First-principles data

We ran DFT-LDA on Ti3SiS8 (R-3m) and found that its volume is 17.8 Å³/atom.